Calculations on XeF2 adsorbed on Cl-terminated Si(100)-(2×1) with one Cl per dimer atom (coverage 0.85 per nm², reacted: split into Xe (unbound) and 2 × F (on Si), 2 Xe-F bonds opened) with ωB97M-V//r²SCAN+rVV10 (remark: not checked against measurements; other products may be lower) yield an adsorption energy of the reacted state relative to the gas-phase molecule (negative if exothermic) of -6.89 eV.
Calculations on F_O in wurtzite BeO (P63mc) (1E20 defects/cc, defect charge +1, free-carrier scattering off) with HSE06 (partly with r²SCAN force constants) + T-matrix and Boltzmann transport (remark: the same calculation in r2SCAN missed its lab check on dopants that give free carriers) yield a mode-averaged phonon scattering rate at 3 THz due solely to defect-induced mass disorder of 0.0052 ns⁻¹, a mode-averaged phonon scattering rate at 4 THz due solely to defect-induced mass disorder of 0.017 ns⁻¹, a mode-averaged phonon scattering rate at 6 THz due solely to defect-induced mass disorder of 0.098 ns⁻¹, a mode-averaged phonon scattering rate at 8 THz due solely to defect-induced mass disorder of 0.39 ns⁻¹, a mode-averaged phonon scattering rate at 12 THz due solely to defect-induced mass disorder of 3.2 ns⁻¹ and a mode-averaged phonon scattering rate at 16 THz due solely to defect-induced mass disorder of 3.7 ns⁻¹.
With r²SCAN+rVV10, we obtain for initially bare wurtzite ZnO(10-10), after replacing 6.0 O per nm² by S (1.34 nm² cell) (remark: from a provisional projection) an initial-state average ICOHP of the back bonds to O left unbroken, for surface Zn that gains 1 added S neighbors of -2.06 eV and an ICOHP_avg,after of retained Zn–O back bonds for surface Zn coordinated by 1 added S of -1.94 eV.
With DFT (PBEsol), we obtain for the band of the O-C stretch of CH3 bonded to O (one mode per cell) at the reacting site after the step N-H* + Hf(MeCp)2Me(OMe) → N-Hf(MeCp)2(OMe)* + CH4 on (0001) face of beta-Si3N4 carrying 6.0 NH2 sites and 6.0 NH sites per nm² (supercell cross-section 1.5 nm²) (remark: such values missed their lab check in r2SCAN+rVV10; the product may have lower forms) a wave number (harmonic) of 1153 cm^-1.
With r2SCAN meta-GGA, we obtain for Cl on O's site in a stack of amorphous HfO2 and amorphous SiO2 between TiN(001) electrodes with 1.7 more O per nm² (2.4 Å from the outermost electrode plane at interface 1 (with a-HfO2), site bonded to 2 Hf and 1 Ti, 8.6×10¹³ cm⁻²) (remark: one site in one model) an electron transfer to the electrode from the defect (QTAIM/Bader), number of electrons of 0.50, a shortest bond length of the Cl atom, to Hf of 2.35 Å and a net Bader charge of the Cl atom of -0.70 e.
Calculations on a free-standing 2.36 nm thick (001) film of NbAs (I41md) (16 atomic layers, unlike faces with the top one Nb-terminated) with RPBE on rescaled r²SCAN geometries (remark: this method missed its lab check on elements' work functions) yield an average work function of the top and bottom surfaces of 4.26 eV.
With DFT (PBEsol), we obtain for wurtzite-type AlN doped with calcium on 4.17% of the cation sites and oxygen on 4.17% of the anion sites (zero stress, one Al46Ca2N46O2 special quasirandom structure (SQS)) a κ_⊥ (static, perpendicular to c, fixed strain) of 8.38 and a c-axis static dielectric constant, strain-clamped of 10.20.
Calculations on the elementary step CH2CH2OH* + * → CH2CHOH* + H* on Cu(111) with harmonic transition-state theory on rev-vdW-DF2 (remark: this method missed its lab check on barriers) yield a log10 k_f(200 °C) in s⁻¹ of 5.5, a log10 k_f(300 °C) in s⁻¹ of 6.9, a log10 k_f(400 °C) in s⁻¹ of 7.9 and a lg(k_rev/s⁻¹) at 300 °C, site-normalised, unit coverages of 5.8.